crystal & symmetry & system & method & remark & ΔE$_{f}$ [eV] \\
\hline
rhombohedral Ni$_{6}$AgS$_{8}$ (nickel silver sulfide) & No. 148 & neutral vacant S site (VS) (next to 1 Ag and 3 Ni), pure-element reservoirs, 30-atom supercell & PBEsol & - & 1.00 \\
ordered BiSbS$_{0.5}$Te$_{2.5}$ & - & neutral Sb antisite on the Te site (SbTe) (site 1 of 5) in a sheet, pure-element reservoirs, 20-atom supercell & r2SCAN & - & 1.11 \\
triclinic Ga$_{5}$AlPSb$_{5}$ & No. 1 & neutral Al antisite on the Sb site (AlSb) (site 2 of 5), pure-element reservoirs, 24-atom supercell & MACE-MPA-0 (machine-learned potential) & - & 1.05 \\
tetragonal La$_{2}$Y$_{2}$O (lanthanum yttrium oxide) & No. 123 & neutral Y antisite on the La site (YLa), pure-element reservoirs, 30-atom supercell & r2SCAN & - & 0.26 \\
rhombohedral La$_{8}$GeTe$_{4}$S$_{3}$ & No. 166 & neutral vacant S site (VS), pure-element reservoirs, 32-atom supercell & PBEsol & - & 5.21 \\
tetragonal intermetallic Co$_{3}$Ga$_{2}$Al & No. 123 & neutral vacant Co site (VCo) (next to 4 Al and 4 Ga), pure-element reservoirs, 24-atom supercell & PBEsol & - & 0.88 \\
PbCl2-type europous chloride & - & neutral Li at an interstitial site (Li$_\text{i}$), 24-atom host supercell, Eu-rich regime & N12 & doubtful: it includes the strain energy of another functional's geometry & 2.00 \\
cubic Cu$_{5}$ZnO$_{8}$ (copper zinc oxide) & No. 216 & neutral vacant Cu site (VCu) (4-fold site), pure-element reservoirs, 28-atom supercell & r2SCAN & - & 3.22 \\
hexagonal SiBi$_{3}$O$_{7}$ & No. 173 & neutral vacant O site (VO) (3-fold site), pure-element reservoirs, 44-atom supercell & SevenNet-l3i5 (machine-learned potential) & - & -0.61 \\
monoclinic intermetallic La$_{2}$Ir$_{2}$Ni & No. 12 & neutral H at an interstitial site (H$_\text{i}$), pure-element reservoirs, 30-atom supercell & SevenNet-l3i5 (machine-learned potential) & - & -0.09 \\
Cd3ZnSe3Te & Pmm2 & neutral Se vacancy (site 1 of 3), 32-atom cell, from the pure elements & r2SCAN & - & 3.16 \\
trigonal K$_{2}$BaTa$_{3}$O$_{9}$ (potassium barium tantalum oxide) & No. 164 & neutral interstitial Ba (Ba$_\text{i}$), pure-element reservoirs, 30-atom supercell & r2SCAN+SOC & - & 4.93 \\
monoclinic NiC$_{2}$N$_{2}$S$_{2}$ & No. 12 & neutral N antisite on the S site (NS), pure-element reservoirs, 42-atom supercell & PET-OMat-S (machine-learned potential) & doubtful: it includes the strain energy of another functional's geometry & 1.25 \\
AsP$_{5}$ & - & neutral vacant P site (VP) (site 4 of 5) in a sheet, 30-atom host supercell, As-rich regime & LAK & doubtful: it includes the strain energy of another functional's geometry & 1.63 \\
monoclinic NaSeAsS & No. 9 & neutral O at an interstitial site (O$_\text{i}$), pure-element reservoirs, 32-atom supercell & OFR2 & doubtful: it includes the strain energy of another functional's geometry & -0.75 \\
tetragonal intermetallic Pt$_{5}$InBi & No. 123 & neutral Pt antisite on the Bi site (PtBi), pure-element reservoirs, 28-atom supercell & HSE06 & doubtful: it includes the strain energy of another functional's geometry & 1.85 \\
Ta3Nb3AsP5 & Cm & neutral P vacancy (next to 2 Nb and 4 Ta), 36-atom cell, from the pure elements & MS-B86bl & doubtful: it includes the strain energy of another functional's geometry & 4.25 \\
Pb6SnSe4Te3 & Cm & neutral Se vacancy (site 2 of 4), 42-atom cell, from the pure elements & AM05 & doubtful: it includes the strain energy of another functional's geometry & 2.28 \\
trigonal Sn$_{2}$GeSeTe$_{2}$ & No. 156 & neutral vacant Se site (VSe) (next to 3 Ge and 3 Sn), pure-element reservoirs, 48-atom supercell & PET-MAD-S 1.6 (machine-learned potential) & - & 1.95 \\
rhombohedral MgCd$_{5}$S$_{2}$Se$_{4}$ & No. 146 & neutral vacant S site (VS) (next to 4 Cd), pure-element reservoirs, 24-atom supercell & PBEsol & - & 2.88 \\
trigonal Nb$_{2}$Si$_{3}$C$_{5}$ & No. 156 & neutral vacant C site (VC) (site 1 of 5), pure-element reservoirs, 40-atom supercell & HSE06 & doubtful: it includes the strain energy of another functional's geometry & 2.19 \\
cubic Sn$_{2}$F$_{3}$Cl & No. 198 & neutral interstitial Cl (Cl$_\text{i}$), pure-element reservoirs, 24-atom supercell & MACE-MPA-0 (machine-learned potential) & - & -0.33 \\
monoclinic ordered PtSSe$_{0.5}$Te$_{0.5}$ & No. 8 & neutral Se antisite on the Te site (SeTe) (site 2 of 2), pure-element reservoirs, 36-atom supercell & HSE06 & doubtful: it includes the strain energy of another functional's geometry & -0.13 \\
MgZn6Te7 & R3m & neutral Zn vacancy (site 6 of 6), 42-atom cell, from the pure elements & HSE06 & doubtful: it includes the strain energy of another functional's geometry & 3.36 \\
MgMnSe2O8 & I-4m2 & neutral O vacancy (site 2 of 2), 36-atom cell, from the pure elements & HSE06 & doubtful: it includes the strain energy of another functional's geometry & 0.66 \\
monoclinic ScAgSn$_{2}$Se$_{4}$ (scandium silver tin selenide) & No. 10 & neutral vacant Sn site (VSn) (site 1 of 2), pure-element reservoirs, 32-atom supercell & LDA & doubtful: it includes the strain energy of another functional's geometry & -0.17 \\
triclinic V$_{2}$AgO$_{6}$ (vanadium silver oxide) & No. 2 & neutral vacant Ag site (Va$_\text{Ag}$), pure-element reservoirs, 36-atom supercell & MS1 & doubtful: it includes the strain energy of another functional's geometry & 1.92 \\
hexagonal Pt$_{2}$Ni$_{12}$Si$_{7}$ (platinum nickel silicide) & No. 174 & neutral vacant Pt site (VPt) (site 2 of 2), pure-element reservoirs, 42-atom supercell & r2SCAN & - & 1.11 \\
orthorhombic Pb$_{3}$SnS$_{4}$ (lead tin sulfide) & No. 25 & neutral Pb antisite on the S site (PbS) (site 2 of 3), pure-element reservoirs, 32-atom supercell & PET-OMAD-S (machine-learned potential) & - & 2.28 \\
monoclinic ZrVO$_{4}$ (zirconium vanadium oxide) & No. 13 & neutral vacant Zr site (Va$_\text{Zr}$), pure-element reservoirs, 24-atom supercell & HSE06 & doubtful: it includes the strain energy of another functional's geometry & 10.80 \\
trigonal In$_{5}$GaN$_{5}$Sb & No. 156 & neutral vacant N site (VN) (site 2 of 5), pure-element reservoirs, 36-atom supercell & mBEEF & doubtful: it includes the strain energy of another functional's geometry & 1.66 \\
tetragonal CuTi$_{4}$InSe$_{8}$ (copper titanium indium selenide) & No. 119 & neutral vacant Se site (VSe) (next to 1 In and 3 Ti), pure-element reservoirs, 28-atom supercell & r2SCAN & - & 1.96 \\